DFT results

With r2SCAN+rVV10, we obtain for the reaction O-H* + Hf(NMe2)4 → O-Hf(NMe2)3* + HNMe2 (Hf(NMe2)4 = tetrakis(dimethylamido)hafnium) at a full inhibitor layer of methanesulfonic acid (bound by MeSO3H + OH* → CH3SO3* + H2O; 4.2 per nm²), less one molecule per cell, on amorphous HfO2 with 6.7×10¹⁴ OH/cm² (A = 1.19 nm² per cell) (remark: an unconfirmed saddle; one patch of a glass that a learned potential made; the reference layer relaxed to a lower form) a reacting H–N bond distance at the saddle point of 1.02 Å, a reacting Hf–O bond distance at the saddle point of 3.00 Å, a reacting O–H bond distance at the saddle point of 2.43 Å and a reacting Hf–N bond distance at the saddle point of 2.44 Å.